DFT results

crystal	symmetry	case	functional	remark	result
TiFe4In	F-43m	W substituting for Ti, 1 in 4	BEEF-vdW	doubtful	average DOS within approximately ±0.4 eV of the Fermi level 0.797 states/eV per atom; spin polarization P close to the Fermi level -3.33 %; net μ_spin per cell 27.3 Bohr magnetons; highest spin magnetic moment among all atomic sites 2.032 Bohr magnetons
Fe2Ni7	P-31m	neutral missing nickel atom (next to 6 Fe and 6 Ni), supercell size: 27 atoms	r²SCAN	-	average DOS within approximately ±0.4 eV of the Fermi level 0.897 states/eV per atom; spin polarization P close to the Fermi level -64.48 %; net μ_spin per cell 31.34 Bohr magnetons; highest spin magnetic moment among all atomic sites 3.051 Bohr magnetons
RhNi4Cu15	P4/mmm	-	r2SCAN+rVV10	-	average DOS within approximately ±0.4 eV of the Fermi level 0.707 states/eV per atom
WTi2O6	C222	niobium incorporated on the tungsten sublattice, 1-in-4 replacement	GGA-PBEsol	-	average DOS within approximately ±0.4 eV of the Fermi level 0.512 states/eV per atom; spin polarization P close to the Fermi level 7.51 %; net μ_spin per cell 3.86 Bohr magnetons; highest spin magnetic moment among all atomic sites 0.297 Bohr magnetons
Ca2Pt4Zn3Ga	P-4m2	-	GGA-PBEsol	-	average DOS within approximately ±0.4 eV of the Fermi level 0.334 states/eV per atom
AuIn3SnSb	Pmm2	zinc incorporated on the tin sublattice, 1-in-4 replacement	r²SCAN	-	average DOS within approximately ±0.4 eV of the Fermi level 0.403 states/eV per atom
BaRuV2O8	P-3m1	tin incorporated on the vanadium sublattice, 1-in-6 replacement	HSE	-	average DOS within approximately ±0.4 eV of the Fermi level 0.082 states/eV per atom; spin polarization P close to the Fermi level -100 %; net μ_spin per cell 7 Bohr magnetons; highest spin magnetic moment among all atomic sites 1.437 Bohr magnetons
FrGaP	Immm	-	r²SCAN	-	average DOS within approximately ±0.4 eV of the Fermi level 0.195 states/eV per atom
MoPd9Ag2	P4/mmm	indium incorporated on the silver sublattice, 1-in-4 replacement	OFR2	-	average DOS within approximately ±0.4 eV of the Fermi level 0.913 states/eV per atom
NiAu3	C2/m	zinc incorporated on the nickel sublattice, 1-in-8 replacement	HSE	-	average DOS within approximately ±0.4 eV of the Fermi level 0.321 states/eV per atom
Ba2CuN2	I4/mmm	potassium incorporated on the barium sublattice, 1-in-10 replacement	HSE	-	average DOS within approximately ±0.4 eV of the Fermi level 0.475 states/eV per atom
PtTiNb2S8	P3m1	-	GFN1-xTB (tight binding)	-	average DOS within approximately ±0.4 eV of the Fermi level 0.920 states/eV per atom
RhPt2B	Pmmn	-	HSE12s	-	average DOS within approximately ±0.4 eV of the Fermi level 0.470 states/eV per atom
Ba3Cu2Si4	C2/m	neutral missing silicon atom (next to 2 Cu and 1 Si), supercell size: 27 atoms	HSE	-	average DOS within approximately ±0.4 eV of the Fermi level 0.371 states/eV per atom
Mg4Pd3In	P4/mmm	thallium incorporated on the indium sublattice, x_Tl = 25%	SOGGA11	-	average DOS within approximately ±0.4 eV of the Fermi level 0.341 states/eV per atom
LaSc2In3	P4/mmm	-	HSE	-	average DOS within approximately ±0.4 eV of the Fermi level 0.514 states/eV per atom
Pt5AgSi	P4/mmm	gallium incorporated on the silicon sublattice, 1-in-4 replacement	r2SCAN+SOC	-	average DOS within approximately ±0.4 eV of the Fermi level 0.709 states/eV per atom
Hf4TaSe10	P-3m1	Bi substituting for Hf (site 1 of 2), 25% Bi	HSE06+D3(BJ)	-	average DOS within approximately ±0.4 eV of the Fermi level 0.217 states/eV per atom
Ru6CoAg	P4/mmm	gold incorporated on the cobalt sublattice, 1-in-4 replacement	r²SCAN	-	average DOS within approximately ±0.4 eV of the Fermi level 1.285 states/eV per atom
TiWRu3Co3	P-4m2	-	GGA-PBEsol	-	average DOS within approximately ±0.4 eV of the Fermi level 1.103 states/eV per atom
VMo6	R-3m	neutral missing vanadium atom, supercell size: 28 atoms	GGA-PBEsol	-	average DOS within approximately ±0.4 eV of the Fermi level 0.655 states/eV per atom
TiPd2	I4/mmm	gold incorporated on the palladium sublattice, 1-in-18 replacement	MS2	-	average DOS within approximately ±0.4 eV of the Fermi level 0.601 states/eV per atom
TiTaIr2Co4	Pmm2	neutral missing cobalt atom (site 1 of 4), supercell size: 32 atoms	r2SCAN+rVV10	-	average DOS within approximately ±0.4 eV of the Fermi level 0.921 states/eV per atom
Sc2Zr3Zn2	R3m	neutral zirconium on the scandium site (6-fold site), supercell size: 28 atoms	HSE	-	average DOS within approximately ±0.4 eV of the Fermi level 0.514 states/eV per atom